DFT-HSE06 run on 4H-SiC (space group P63mc), N on C's site next to interstitial F, 4H polytype, charge +1, spin 1/2, on the quasi-cubic site of C, about Cs symmetry (remark: this charge is never the stable one) finished: total spin-up minus spin-down population of the C atoms = 0.24 electrons, total spin-up minus spin-down population of the F atoms = 0.08 electrons, total spin-up minus spin-down population of the N atoms = 0.65 electrons, total spin-up minus spin-down population of the Si atoms = 0.03 electrons